Simulation summary

- clean TiN(100), TiBr4 adsorbed on a full inhibitor layer of aniline (bound by aniline → C6H6N* + ½ H2; 4.5 per nm²), simulation cell cross-section 1.78 nm²: rev-vdW-DF2//r2SCAN+rVV10 (remark: not checked against measurements) molecular adsorption energy (negative if bound) -0.40 eV